First-principles data

[DFT (r2SCAN)] HfTa3O8 (Pmmm): density of states within about 0.4 eV of the Fermi energy = 0.355 states/eV per atom
[rev-vdW-DF2] rhombohedral LiInTe2 (R3m): min. optical phonon freq. at Γ (imag. as negative) = 27.24 cm^-1
[HSE06@PBE] rhombohedral AsSbSeTe2 (R3m) (remark: doubtful: the step to a band edge, which was taken from another method's bands, may not hold here): calculated band gap E_g = 0.25 eV
[r2SCAN+rVV10] Mg2ZnCl6 (C2/m), +1% biaxial strain in the (100) plane: calculated minimum direct band gap = 5.444 eV
[WC] monoclinic Ag3Cu3Al2 (Pm): density of states within about 0.2 eV of the Fermi energy = 0.266 states/eV per atom
[DFT (PBEsol)] tetragonal Ag2InTaO5 (P4mm): calculated band gap E_g = 0.00 eV
[DFT (PBE)] MgHg2S2Se (P3m1) (remark: doubtful: the gap is so narrow that the bands may be inverted): effective mass of electrons = 0.04 mₑ
[DFT (PBE)] tetragonal Al4P3As (P-4m2): static relative permittivity = 10.7
[DFT (LDA)] ZnIn2S4, 2D sheet, uniaxially strained by +3% along a shortest lattice vector, transverse dimensions unchanged (remark: doubtful): E_vac − E_F = 6.73 eV
[HSE06@PBE] rhombohedral SbIn3O6 (R3): calculated minimum direct band gap = 2.601 eV
[LAK] tetragonal Hf2SnSiO8 (I-4m2), -1.5% biaxial strain parallel to (110) (remark: doubtful): orientationally averaged effective hole mass (harmonic average) = 3.864 mₑ
[PET-OMAD-S (machine-learned potential)] HfZrTa2W2 (Pmma) (remark: without LO-TO splitting): ω_max(Γ) = 244 cm^-1
[rVV10] trigonal Cu2SnSiO4 (P-3m1): density of states within about 0.2 eV of the Fermi energy = 0.310 states/eV per atom
[DFT (PBEsol)] Mn2FePtNi12 (Pmmm), +1% biaxial strain in the (010) plane: magnetization M = 1.05 μB/atom
[r2SCAN+rVV10] cubic CeLaFe4 (F-43m) (remark: doubtful: it includes the strain energy of another functional's geometry): E_form = 0.19 eV per atom
[DFT (PBE)] Zr4ZnGeC2 (P-6m2), -1.2% uniaxial strain along [11-20]: density of states within about 0.2 eV of the Fermi energy = 0.559 states/eV per atom, ΔE vs. the undeformed cell = 1.422 meV/atom, longitudinal stress in uniaxial tension (+) or compression (−) = -2.293 GPa